Calculated properties

r2SCAN gives intermetallic Rh4IrZn (Pmmm) a 4d-projected local density of states at the Fermi level per eV per rhodium atom of 1.47, a 5d-projected local density of states at the Fermi level per eV per iridium atom of 0.92 and a 3d-projected local density of states at the Fermi level per eV per zinc atom of 0.028.

r2SCAN gives VMoNiIr (Pmmm) a 3d-projected local density of states at the Fermi level per eV per vanadium atom of 0.72, a 4d-projected local density of states at the Fermi level per eV per molybdenum atom of 0.67, a 3d-projected local density of states at the Fermi level per eV per nickel atom of 0.40 and a 5d-projected local density of states at the Fermi level per eV per iridium atom of 0.32.

r2SCAN predicts that intermetallic Y3Al (Pm-3m) has a 4d-projected local density of states at the Fermi level per eV per yttrium atom of 0.90 and a 3p-projected local density of states at the Fermi level per eV per aluminum atom of 0.16.

r2SCAN predicts that YGa2Si (yttrium gallium silicide) (P4/mmm) has a 4d-projected local density of states at the Fermi level per eV per yttrium atom of 0.36, a 4s-projected local density of states at the Fermi level per eV per gallium atom of 0.091, a 4p-projected local density of states at the Fermi level per eV per gallium atom of 0.28 and a 3p-projected local density of states at the Fermi level per eV per silicon atom of 0.29.

r2SCAN predicts that intermetallic Y4PdAg (F-43m) has a 4d-projected local density of states at the Fermi level per eV per yttrium atom of 0.99, a 4d-projected local density of states at the Fermi level per eV per palladium atom of 0.069 and a 4d-projected local density of states at the Fermi level per eV per silver atom of 0.064.

r2SCAN predicts that TaCrCo (Amm2) has a 5d-projected local density of states at the Fermi level per eV per tantalum atom of 0.77, a 3d-projected local density of states at the Fermi level per eV per chromium atom of 0.87 and a 3d-projected local density of states at the Fermi level per eV per cobalt atom of 1.10.

r2SCAN predicts that BaSrAl2 (Amm2) has a 5d-projected local density of states at the Fermi level per eV per barium atom of 0.87, a 4d-projected local density of states at the Fermi level per eV per strontium atom of 0.64 and a 3p-projected local density of states at the Fermi level per eV per aluminum atom of 0.98.

r2SCAN predicts that intermetallic Sc4RuGa3 (P4/mmm) has a 3d-projected local density of states at the Fermi level per eV per scandium atom of 0.49, a 4d-projected local density of states at the Fermi level per eV per ruthenium atom of 0.12, a 4s-projected local density of states at the Fermi level per eV per gallium atom of 0.032 and a 4p-projected local density of states at the Fermi level per eV per gallium atom of 0.16.

r2SCAN predicts that CaPt4Ge12 (calcium platinum germanide) (Im-3) has a 3d-projected local density of states at the Fermi level per eV per calcium atom of 0.24, a 5d-projected local density of states at the Fermi level per eV per platinum atom of 0.14, a 4s-projected local density of states at the Fermi level per eV per germanium atom of 0.037 and a 4p-projected local density of states at the Fermi level per eV per germanium atom of 0.53.

r2SCAN predicts that intermetallic Mg6Zn5Ga (Cmmm) has a 3d-projected local density of states at the Fermi level per eV per zinc atom of 0.005, a 4s-projected local density of states at the Fermi level per eV per gallium atom of 0.071 and a 4p-projected local density of states at the Fermi level per eV per gallium atom of 0.44.

r2SCAN gives Zr13Ti2 (P-1) a 4d-projected local density of states at the Fermi level per eV per zirconium atom of 0.73 and a 3d-projected local density of states at the Fermi level per eV per titanium atom of 1.07.

r2SCAN predicts that Sr2LaPd4Ge4 (strontium lanthanum palladium germanide) (Immm) has a 4d-projected local density of states at the Fermi level per eV per strontium atom of 0.39, a 5d-projected local density of states at the Fermi level per eV per lanthanum atom of 0.54, a 4f-projected local density of states at the Fermi level per eV per lanthanum atom of 0.076, a 4d-projected local density of states at the Fermi level per eV per palladium atom of 0.26, a 4s-projected local density of states at the Fermi level per eV per germanium atom of 0.024 and a 4p-projected local density of states at the Fermi level per eV per germanium atom of 0.55.

r2SCAN gives intermetallic Ag2Au8In (C2/m) a 4d-projected local density of states at the Fermi level per eV per silver atom of 0.044, a 5d-projected local density of states at the Fermi level per eV per gold atom of 0.082, a 5s-projected local density of states at the Fermi level per eV per indium atom of 0.13 and a 5p-projected local density of states at the Fermi level per eV per indium atom of 0.48.

r2SCAN predicts that LaCo2SbN (Cmcm) has a 5d-projected local density of states at the Fermi level per eV per lanthanum atom of 0.21, a 4f-projected local density of states at the Fermi level per eV per lanthanum atom of 0.10, a 3d-projected local density of states at the Fermi level per eV per cobalt atom of 0.87, a 5s-projected local density of states at the Fermi level per eV per antimony atom of 0.025, a 5p-projected local density of states at the Fermi level per eV per antimony atom of 0.22 and a 2p-projected local density of states at the Fermi level per eV per nitrogen atom of 0.20.

r2SCAN predicts that intermetallic Mg6IrIn2 (Immm) has a 5d-projected local density of states at the Fermi level per eV per iridium atom of 0.45, a 5s-projected local density of states at the Fermi level per eV per indium atom of 0.035 and a 5p-projected local density of states at the Fermi level per eV per indium atom of 0.76.

r2SCAN gives V3MoGa2C2 (P3m1) a 3d-projected local density of states at the Fermi level per eV per vanadium atom of 0.99, a 4d-projected local density of states at the Fermi level per eV per molybdenum atom of 0.80, a 4s-projected local density of states at the Fermi level per eV per gallium atom of 0.003, a 4p-projected local density of states at the Fermi level per eV per gallium atom of 0.11 and a 2p-projected local density of states at the Fermi level per eV per carbon atom of 0.042.

r²SCAN+rVV10 predicts that PtPSe4 (C2/m) has a 5d-projected local density of states at the Fermi level per eV per platinum atom of 0.29, a 3p-projected local density of states at the Fermi level per eV per phosphorus atom of 0.050 and a 4p-projected local density of states at the Fermi level per eV per selenium atom of 0.43.

r2SCAN predicts that intermetallic Ta4NbW3 (Pmmm) has a 5d-projected local density of states at the Fermi level per eV per tantalum atom of 0.65, a 4d-projected local density of states at the Fermi level per eV per niobium atom of 1.20 and a 5d-projected local density of states at the Fermi level per eV per tungsten atom of 0.77.

r2SCAN predicts that ScZr2Ni4Ge4 (scandium zirconium nickel germanide) (Immm) has a 3d-projected local density of states at the Fermi level per eV per scandium atom of 0.85, a 4d-projected local density of states at the Fermi level per eV per zirconium atom of 0.50, a 3d-projected local density of states at the Fermi level per eV per nickel atom of 0.74, a 4s-projected local density of states at the Fermi level per eV per germanium atom of 0.012 and a 4p-projected local density of states at the Fermi level per eV per germanium atom of 0.26.

r2SCAN predicts that intermetallic Cu6ZnGa3 (P2_1/m) has a 3d-projected local density of states at the Fermi level per eV per copper atom of 0.094, a 3d-projected local density of states at the Fermi level per eV per zinc atom of 0.008, a 4s-projected local density of states at the Fermi level per eV per gallium atom of 0.078 and a 4p-projected local density of states at the Fermi level per eV per gallium atom of 0.34.

r²SCAN+U+rVV10 gives Tl2Cu3Br8 (C2/m) a 6s-projected local density of states at the Fermi level per eV per thallium atom of 0.57, a 6p-projected local density of states at the Fermi level per eV per thallium atom of 0.018, a 3d-projected local density of states at the Fermi level per eV per copper atom of 0.18 and a 4p-projected local density of states at the Fermi level per eV per bromine atom of 0.31.

r2SCAN predicts that Pt2InSe3 (platinum indium selenide) (P-3m1) has a 5d-projected local density of states at the Fermi level per eV per platinum atom of 0.20, a 5s-projected local density of states at the Fermi level per eV per indium atom of 0.11, a 5p-projected local density of states at the Fermi level per eV per indium atom of 0.27 and a 4p-projected local density of states at the Fermi level per eV per selenium atom of 0.16.

r2SCAN predicts that intermetallic Rh3Ir (P4/mmm) has a 4d-projected local density of states at the Fermi level per eV per rhodium atom of 1.16 and a 5d-projected local density of states at the Fermi level per eV per iridium atom of 0.87.

r2SCAN predicts that intermetallic Mg8RhSn2 (Immm) has a 4d-projected local density of states at the Fermi level per eV per rhodium atom of 0.24, a 5s-projected local density of states at the Fermi level per eV per tin atom of 0.044 and a 5p-projected local density of states at the Fermi level per eV per tin atom of 0.49.

r2SCAN gives Sc2Ni3RhSi4 (scandium nickel rhodium silicide) (P-4m2) a 3d-projected local density of states at the Fermi level per eV per scandium atom of 0.64, a 3d-projected local density of states at the Fermi level per eV per nickel atom of 0.30, a 4d-projected local density of states at the Fermi level per eV per rhodium atom of 0.41 and a 3p-projected local density of states at the Fermi level per eV per silicon atom of 0.24.

r2SCAN predicts that AgAu4In (Cmmm) has a 4d-projected local density of states at the Fermi level per eV per silver atom of 0.061, a 5d-projected local density of states at the Fermi level per eV per gold atom of 0.077, a 5s-projected local density of states at the Fermi level per eV per indium atom of 0.15 and a 5p-projected local density of states at the Fermi level per eV per indium atom of 0.40.

r2SCAN predicts that CaCo2B2N (I4/mmm) has a 3d-projected local density of states at the Fermi level per eV per calcium atom of 0.089, a 3d-projected local density of states at the Fermi level per eV per cobalt atom of 0.96, a 2p-projected local density of states at the Fermi level per eV per boron atom of 0.063 and a 2p-projected local density of states at the Fermi level per eV per nitrogen atom of 0.052.

r²SCAN+rVV10 gives WMo3Te2S6 (P-6m2) a 5d-projected local density of states at the Fermi level per eV per tungsten atom of 0.00, a 4d-projected local density of states at the Fermi level per eV per molybdenum atom of 0.11, a 5s-projected local density of states at the Fermi level per eV per tellurium atom of 0.00, a 5p-projected local density of states at the Fermi level per eV per tellurium atom of 0.18 and a 3p-projected local density of states at the Fermi level per eV per sulfur atom of 0.007.

r2SCAN predicts that La5Ag2Bi (I4/mcm) has a 5d-projected local density of states at the Fermi level per eV per lanthanum atom of 1.20, a 4f-projected local density of states at the Fermi level per eV per lanthanum atom of 0.11, a 4d-projected local density of states at the Fermi level per eV per silver atom of 0.081, a 6s-projected local density of states at the Fermi level per eV per bismuth atom of 0.031 and a 6p-projected local density of states at the Fermi level per eV per bismuth atom of 0.15.

r2SCAN predicts that Sc5Ir4Ga (P4/mmm) has a 3d-projected local density of states at the Fermi level per eV per scandium atom of 0.19, a 5d-projected local density of states at the Fermi level per eV per iridium atom of 0.37, a 4s-projected local density of states at the Fermi level per eV per gallium atom of 0.057 and a 4p-projected local density of states at the Fermi level per eV per gallium atom of 0.22.

r2SCAN predicts that intermetallic BaSrMgSn (F-43m) has a 5d-projected local density of states at the Fermi level per eV per barium atom of 0.30, a 4d-projected local density of states at the Fermi level per eV per strontium atom of 0.23, a 5s-projected local density of states at the Fermi level per eV per tin atom of 0.038 and a 5p-projected local density of states at the Fermi level per eV per tin atom of 0.11.

r2SCAN predicts that intermetallic RhIrGaAl (F-43m) has a 4d-projected local density of states at the Fermi level per eV per rhodium atom of 0.59, a 5d-projected local density of states at the Fermi level per eV per iridium atom of 0.42, a 4s-projected local density of states at the Fermi level per eV per gallium atom of 0.014, a 4p-projected local density of states at the Fermi level per eV per gallium atom of 0.13 and a 3p-projected local density of states at the Fermi level per eV per aluminum atom of 0.12.